Pd2Ca2Si (space group Fdd2) | LDA | shear modulus 30 GPa | Young's modulus 80 GPa